compound, space group, case, method, remark, result
non-crystalline In–Ga–Zn oxide with [In]:[Ga]:[Zn] = 2:1:3, -, "O atom (bonded to 1 In, 2 Ga and 1 Zn; to 2 Ga and 1 Zn without the defect; 3.96 Å from the defect) at an O vacancy holding two H (charge +2; as one H on metal and a hydroxyl; the missing O was bonded to 3 In and 1 Zn; nearest metals In at 2.0 Å, Zn at 2.3 Å, In at 2.4 Å, In at 2.8 Å and Zn at 2.8 Å)", r²SCAN, "not checked against measurements; a learned potential made the glass; without the cell's charged background, about 0.2 eV higher per unit of positive charge; with the core hole its sign may differ", initial-state O 1s binding-energy shift (relative to its element's mean in the defect-free film) 0.87 eV; initial-state O 1s binding-energy shift (relative to the same atom without the defect) 1.01 eV
adsorbed H atom on the Ru(10-11) surface, -, "1.5 × 10¹⁴ H atoms/cm², lowest-energy position", RPBE on rescaled rev-vdW-DF2 geometries, the same calculation in rev-vdW-DF2 missed its lab check on pure metals, "adsorption energy (H taken from gaseous ½ H2, negative if exothermic) -0.48 eV"
β-PbF2(111) surface, -, "ligand transfer F* + SiHCl(CH3)2 → Cl* + SiHF(CH3)2, which hands Cl to a top Pb atom (originally bonded to 7 F), 1.35 nm^2 surface supercell", HSE06-D3(BJ)//r²SCAN+rVV10, not checked against measurements; may include a rearrangement of the surface; other bonds change too, reaction energy (from the separated reactants to the separated products) -0.56 eV; desorption energy of the gaseous product 0.63 eV
polar Pca2_1 ZrO2(111) slab between the (0001) faces of two ruthenium electrodes shorted together, -, "6 cation planes thick, hcp Ru strained to fit the film, abrupt single-domain model, polarization counted from cubic fluorite, with 1/2 F added for each outermost cation at its top interface, polarized away from the top interface", LDA on r²SCAN+rVV10 geometries, the same calculation in HSE06 missed its lab check, electron barrier (interface that the polarization points away from) 1.41 eV; electron barrier (interface that the polarization points toward) 1.58 eV; hole barrier (interface that the polarization points away from) 2.41 eV; hole barrier (interface that the polarization points toward) 2.23 eV
OH-terminated amorphous InGaZnO4 (6.9 OH nm⁻²), -, "band of the antisymmetric deformation of CH3 bonded to C (mixed with the scissor of CH2 bonded to C and N; 4 modes per cell) at the reacting site before the step O-SiH2(NEt2)* + H2O → O-SiH2(OH)* + HNEt2 (earlier: SiH2(NEt2)2 binds at O-H and loses NEt2 as HNEt2), supercell cross-section 1.2 nm²", rev-vdW-DF2, "such values missed their lab check in r2SCAN+rVV10; one small patch, and a learned potential made the glass", harmonic wavenumber (intensity-weighted mean) 1433 cm-1
non-crystalline In–Ga–Zn oxide with [In]:[Ga]:[Zn] = 4:1:1, -, "O atom (bonded to 2 In and 1 Ga; to 3 In and 1 Ga without the defect; 2.44 Å from the defect) at an O vacancy (charge 0; the missing O was bonded to 2 In, 1 Ga and 1 Zn; nearest metals Zn at 1.7 Å, Ga at 2.0 Å, In at 2.4 Å, In at 2.6 Å and Ga at 3.2 Å)", r²SCAN, not checked against measurements; a learned potential made the glass; with the core hole its sign may differ, initial-state O 1s binding-energy shift (relative to its element's mean in the defect-free film) -0.14 eV; initial-state O 1s binding-energy shift (relative to the same atom without the defect) -0.40 eV
(3 1 0) APB with antiphase vector 1/2[1 -1 1] in OsAl (CsCl prototype), -, -, LAK + Landauer transport, the same calculation in r2SCAN missed its lab check on pure metals' clean boundaries, specific resistance 2.33 fΩ m²; mean electron reflection probability 75.1 %; Landauer conductance per area 0.3227 ×10¹⁵ S/m²
[RuO2(C2H3O2)(OH)(H2O)] dissolved in water, -, "trigonal bipyramidal, triplet, ligand bound by 1 carboxyl O; ligand, in any protonation state: acetate", B3LYP-D4/C-PCM with no outer waters, -, bond length from Ru to the ligand's carboxyl O 2.013 Å; bond length from Ru to oxo 1.716 Å; bond length from Ru to hydroxide 1.844 Å; bond length from Ru to water 2.131 Å
"N diffusion along the symmetrical [1-10] tilt boundary (Σ = 3, (112) boundary plane) in body-centred cubic W", -, -, r²SCAN, this method missed its lab check, migration barrier of the interstitial N (along [1-10]) 1.93 eV; migration barrier of the interstitial N (along [11-1]) 2.11 eV
bare Rh(111) surface, -, "ordered monolayer of the phosphonic acid C18H39O3P (R-PO(OH)2 → RPO3H* + ½ H2, R = octadecyl), surface density 3.22 molecules per nm², 1 in each cell", r²SCAN+rVV10 on rev-vdW-DF2 geometries, not checked against measurements, "reaction energy per molecule (from the uncoated surface and the gas, negative if favourable) -3.08 eV; work function of the uncoated surface 5.25 eV"
wurtzite GaN, P63mc, "P on N's site next to interstitial F, charge +3, C1 symmetry", r²SCAN, the structure may be metastable in r2SCAN, bond length P-N (the shortest at the defect) 1.708 Å; bond length F-Ga (the shortest at the defect) 1.929 Å; net spin moment 0 μB
m-HfO2, -, "indium–carbon complex (In_Hf–C_O), charge 0, spin 1/2, on the O site with 3 Hf at a mean 2.08 Å, about C1 symmetry, nucleus: Hf with 7 O at 2.04 to 2.26 Å, 3.02 Å from the atom with the most spin", r²SCAN on HSE06 geometries, -, net spin on the atom (in its Voronoi cell) 0.011 electrons
polar Pca2_1 Hf0.5Zr0.5O2(001) slab between the (110) faces of two tungsten electrodes shorted together, -, "8 cation planes thick, ordered alloy, bcc W strained to fit the film, abrupt single-domain model, polarization counted from cubic fluorite, with Hf in place of all the outermost cations at its top interface, polarized away from the top interface", TASK on r²SCAN+rVV10 geometries, not checked against measurements, out-of-plane electric field in the film (negative if it opposes the polarization) 3.4 MV/cm
a free-standing (101) film of 8 cation layers cut from polar orthorhombic (Pca21) Hf0.5Zr0.5O2, -, "polar axis c, Hf and Zr in alternate planes, with 1 × (O added as a peroxide) on each face per 37 Å² cell", r²SCAN on r²SCAN+rVV10 geometries, not checked against measurements, energy of the crystal that it was cut from relative to the bulk monoclinic (P21/c) phase 54.6 meV per cation
the gas-phase abstraction Cu(Me-amd) + OH → Cu(CH3NC(CH3)NCH2) + H2O, -, "Me-amd: N,N'-dimethylacetamidinate", collision theory for hard spheres 5 Å across, "not checked against measurements; no saddle was found, and the real rate may be far lower; the pair may be trapped as a complex", "log10 of an upper bound on the rate constant in cm³ molecule⁻¹ s⁻¹ (100 °C, high-pressure limit) -9.2; log10 of an upper bound on the rate constant in cm³ molecule⁻¹ s⁻¹ (200 °C, high-pressure limit) -9.2; log10 of an upper bound on the rate constant in cm³ molecule⁻¹ s⁻¹ (300 °C, high-pressure limit) -9.2; log10 of an upper bound on the rate constant in cm³ molecule⁻¹ s⁻¹ (400 °C, high-pressure limit) -9.1"
orthorhombic TiSi2, "Fddd, orthorhombic", "Mg randomly substituted for Ti, 6.2 defects per 100 lattice sites, i.e. 19% of the Ti sublattice, static lattice, directionally averaged", PBEsol + Kubo-Greenwood, -, residual resistivity 105 μΩ cm; residual resistivity per defect concentration 17 μΩ cm per % of sites
non-crystalline In2O3, -, hydroxyl's O at interstitial H (charge +1), LAK with a full core hole on r²SCAN geometries, such values missed their lab check; a learned potential made the glass; some sites aren't minima in HSE06; some sites include a lasting rearrangement of the glass, "onset of the O K-edge absorption (where the cross-section reaches 0.25 Mb, with 1 eV broadening, calibrated to ZnO's measured peak, mean over 29 sites) 533.27 eV; onset of the O K-edge absorption (where the cross-section reaches 0.25 Mb, with 1 eV broadening, calibrated to ZnO's measured peak, lowest of 29 sites) 532.63 eV; onset of the O K-edge absorption (where the cross-section reaches 0.25 Mb, with 1 eV broadening, calibrated to ZnO's measured peak, highest of 29 sites) 533.98 eV; scatter (1σ) of the onset of the O K-edge absorption (over 29 sites) 0.31 eV; onset of the O K-edge absorption (where the cross-section reaches 0.25 Mb, with 1 eV broadening, calibrated to ZnO's measured peak, mean over the 6 sites where it's bonded to 2 In) 532.90 eV; onset of the O K-edge absorption (where the cross-section reaches 0.25 Mb, with 1 eV broadening, calibrated to ZnO's measured peak, mean over the 22 sites where it's bonded to 3 In) 533.35 eV"
amorphous indium-zinc oxide (1:3 In:Zn), -, "O atom (bonded to 2 In and 2 Zn; 3.06 Å from the defect) at an O vacancy (charge +2; the missing O was bonded to 4 Zn; nearest metals Zn at 1.9 Å, Zn at 2.1 Å, Zn at 2.4 Å, Zn at 2.9 Å and Zn at 2.9 Å)", HSE06 on r²SCAN geometries, such values missed their lab check; a learned potential made the glass, quadrupole coupling C_Q of ¹⁷O -1.33 MHz
isolated Ti adatom on monolayer WS2 under 3% biaxial tensile strain, -, -, r²SCAN+rVV10, this method missed its lab check on barriers; may depend on the cell and k-mesh, hopping diffusion barrier in the easiest direction 0.454 eV
amorphous TiSi2O6, -, "one HCl molecule, at one cell's bottleneck, in a ring of 3 Ti, 3 Si and 6 O atoms, centred 2.05 Å from the nearest atom of the undisturbed glass, closest contact H to O 2.16 Å", transition-state theory on r²SCAN+rVV10, "not checked against measurements; a learned potential made the glass; for the intact gas, which may also react with the glass; uncertain by an order of magnitude or more; a real film may be far more permeable", "log10 of the permeability in mol/(m s Pa) (that cell's, dilute gas, 200 °C) -32.5; log10 of the permeability in mol/(m s Pa) (that cell's, dilute gas, 400 °C) -27.4; log10 of the permeability in mol/(m s Pa) (that cell's, dilute gas, 900 °C) -22.2"
h-BN, "P63/mmc, hexagonal", "vacancy–nitrogen complex (V_B–N_B), at the measured lattice, charge +1, spin 1, about C2v symmetry, nucleus: B with 3 N at 1.43 to 1.46 Å, 2.37 Å from the atom with the most spin, mean of 2 alike", PBEsol on HSE06 geometries, -, isotropic ¹¹B hyperfine coupling a -0.32 MHz; axial ¹¹B hyperfine coupling b (A∥ = a + 2b) 1.46 MHz; quadrupole coupling eQVzz/h of ¹¹B 3.09 MHz; net spin on the atom (in its Voronoi cell) 0.049 electrons
cluster of 3 Co atoms on the bare monoclinic ZrO2(-111) surface, -, lowest in energy among the flat-lying isomers, r²SCAN+rVV10, -, shortest Co-Co distance within the cluster 2.27 Å; shortest distance to a surface O atom 1.96 Å; net Bader charge on the cluster 0.44 e; net Hirshfeld spin moment on the cluster 5.4 μB; adhesion energy against the free cluster frozen in this shape (positive if bound) 4.61 eV
single Hf atom adsorbed at a close-packed step of Mo(110), -, -, PBEsol, the same calculation in r2SCAN+rVV10 missed its lab check on barriers, "hopping barrier on the upper terrace 0.353 eV; hopping barrier along the step's foot 0.517 eV; barrier for descending the step by a hop, from its upper edge 1.468 eV; Ehrlich-Schwoebel barrier by a hop (descent saddle less terrace saddle) 1.445 eV; barrier for descending the step by exchange, from its upper edge 0.918 eV; Ehrlich-Schwoebel barrier by exchange (descent saddle less terrace saddle) 0.895 eV"
α-cristobalite SiO2(101) surface with 4.9 single silanol groups per nm², -, "N atom (in Cl2H2NV; bonded to 2 H and V; donating an H bond to O) of the adsorbed product of the step O-VCl3* + NH3 → O-VCl2(NH2)* + HCl (earlier: VCl4 binds at O-H and loses Cl as HCl), adsorbed at a surface density of 0.61 × 10¹⁴ per cm²", r²SCAN ΔSCF on r²SCAN+rVV10 geometries, not checked against measurements; the product may have lower forms, core-level N 1s binding-energy shift (relative to N bonded to 3 H in gaseous NH3) -1.45 eV; initial-state part of the N 1s shift (relative to N bonded to 3 H in gaseous NH3) 1.35 eV; final-state (screening) part of the N 1s shift (relative to N bonded to 3 H in gaseous NH3) -2.80 eV
"h-BN-like BeO with 41.7% Mg substitution on the cation sublattice, layers constrained to be planar", -, "cell and ions relaxed to zero stress, single Be28Mg20O48 SQS cell", r²SCAN+rVV10, not checked against measurements, energy relative to the wurtzite phase 165.6 meV per formula unit
first intermediate in the aqueous cleavage of the Si-Sb bond of SiH2(OH)-SbH2 (a cluster model of antimony-doped silicon) by NH2O⁻, -, "3 further explicit waters, etchant at 1 mol/L, associative path; at this point: adduct", ωB97M-V/SMD//B3LYP-D4, -, Si-Sb Wiberg bond order (bond to the leaving group) 0.47; intrinsic atomic orbital charge on the central Si 1.17 e; intrinsic atomic orbital charge on the leaving Sb -0.35 e
"Zr adatom on a free-standing 1T-PtS2 monolayer with a nearest-neighbour S divacancy across the layer, one vacancy in the top and one in the bottom face", -, -, rev-vdW-DF2 on r²SCAN+rVV10 geometries, the same calculation in r2SCAN+rVV10 missed its lab check; the empty opening is metastable; a lower state that displaces an atom of the sheet isn't counted, "binding energy (at its deepest site, against the free atom, positive if bound) 7.37 eV; energy relative to an adatom on the pristine sheet (at its deepest site) -1.65 eV"
bare Ni(111) surface, -, "ordered monolayer of the alcohol C4H10O (R-OH → RO* + ½ H2, R = butyl), surface density 3.85 molecules per nm², 1 in each cell", rev-vdW-DF2, this kind of calculation missed its lab check; such changes were mostly too negative, change in work function on coating -1.73 eV
hafnon (HfSiO4), -, "zinc substitutional on hafnium (Zn_Hf), charge -1, spin 1/2, about Cs symmetry, nucleus: O with 1 Si at 1.63 Å and 2 Hf at 2.12 to 2.30 Å, 2.64 Å from the atom with the most spin, mean of 2 alike", HSE06, this charge is never the stable one, net p spin on the atom (in its PAW sphere) 0.039 electrons
one Co atom coadsorbed with 0.25 monolayer of Cl on Cu(100), -, -, RPBE, not checked against measurements; the added element's arrangement is assumed, hopping diffusion barrier in the easiest direction 0.252 eV
GaP (space group F-43m) doped with 3.9×10²⁰ cm⁻³ Sn occupying 1.56% of the Ga sublattice, -, "neutral dopants arranged periodically, fixed undoped r2SCAN cell, without spin-orbit interaction", r²SCAN, the same calculation in HSE06 missed its lab check; the sampled k-points may miss some valleys, Fermi level above the valence band edge 1.958 eV; optical effective mass of the electrons 0.410 m_e; unscreened plasma energy 1.14 eV
non-crystalline In–Ga–Zn oxide with [In]:[Ga]:[Zn] = 1:2:1, -, "O atom (bonded to 1 In, 2 Ga and 1 Zn; 3.51 Å from the defect) at an O vacancy holding one H (charge +1; as H on metal; the missing O was bonded to 1 In and 2 Zn; nearest metals Zn at 1.9 Å, In at 1.9 Å, Zn at 1.9 Å, Ga at 3.5 Å and Ga at 3.7 Å)", LAK on r²SCAN geometries, such values missed their lab check; a learned potential made the glass; includes a lasting rearrangement of the glass, quadrupole coupling C_Q of ¹⁷O -1.94 MHz